First-principles data

compound  case  functional  remark  result
gaseous CdMe⁺  singlet, cation of: methylcadmium  ωB97X-D3(BJ)  -  Hirshfeld charge on Cd 0.88 e; Hirshfeld charge of the methyl ligand 0.12 e
Zn-substituted GaN (P63mc, Ga-site dopant fraction 2.08%, dopant density 9.2×10²⁰ cm⁻³)  non-SOC calculation, ordered array of neutral impurities, host at its undoped r2SCAN lattice constants  r2SCAN  not checked against measurements  rms hole–impurity matrix element times supercell volume at momentum transfer 0.61 Å⁻¹, 0.17 eV from the band edge 57 eV Å³
gaseous Si(SiH3)Cl3  name: trichloro(silyl)silane  binary-encounter-Bethe (BEB) theory on Hartree-Fock orbitals with an ωB97M-V threshold  not checked against measurements  total ionization cross section at an incident electron energy of 12 eV 0.207 Å²; total ionization cross section at an incident electron energy of 15 eV 1.58 Å²; total ionization cross section at an incident electron energy of 20 eV 5.53 Å²; total ionization cross section at an incident electron energy of 30 eV 10.9 Å²; total ionization cross section at an incident electron energy of 50 eV 15.0 Å²; total ionization cross section at an incident electron energy of 70 eV 15.6 Å²
initially bare AlN(10-10), after adsorbing 4.3 HBr per nm²  0.93 nm² cell  r2SCAN+rVV10  -  mean net atomic charge (Bader) of added H with 1 N neighbors 0.40 e; r(H-N), average bond length for added H atoms bonded to 1 N 1.026 Å
short-circuited Pt(111)/wurtzite AlN(0001)/Pt(111) capacitor  8-cation-plane slab, fcc Pt epitaxially strained to the slab, atomically abrupt contacts, no domain walls  LDA on r2SCAN+rVV10 geometries  the same calculation in r2SCAN+rVV10 missed its lab check; an electrode reconstructed; includes any change in the interface's bonding  electron barrier change ΔΦ_n upon polarization switching (away from the electrode minus toward it) 0.06 eV
Si0.5Ge0.5(100) with 3.3 O atoms per nm² adsorbed onto its 2×1 phase of doubly Cl-occupied dimers (one Cl on each atom)  removal of one surface atom as SiO(g), A = 1.23 nm² per surface cell  r2SCAN+rVV10  not checked against measurements; a rebuilt layer, which a real surface needn't reach; an upper bound; one random arrangement of the alloy  lowest removal energy found among the sites, with any ligands supplied by the surface 4.43 eV
gaseous CrS3  name: chromium trisulfide  binary-encounter-Bethe (BEB) theory on Hartree-Fock orbitals with an ωB97M-V threshold  not checked against measurements; its ionization threshold is unsure; Hartree-Fock's electronic state may differ from DFT's; spin-contaminated  ionization rate constant K_iz for Maxwellian electrons at T_e = 2 eV 3.9e-16 m³/s; ionization rate constant K_iz for Maxwellian electrons at T_e = 3 eV 3.1e-15 m³/s; ionization rate constant K_iz for Maxwellian electrons at T_e = 5 eV 1.9e-14 m³/s; ionization rate constant K_iz for Maxwellian electrons at T_e = 10 eV 9.6e-14 m³/s
O vacancy near the interface of SiO2 on a Si0.5Ge0.5(001) layer strained to the Si lattice  interface 2, 2.1 Å into a-SiO2, site CN = 2 (Si), ε_F at VBM of Si0.5Ge0.5, μ set by the O2 molecule  HISS  one site in one model; not checked against measurements  E_f (q = 0) 6.51 eV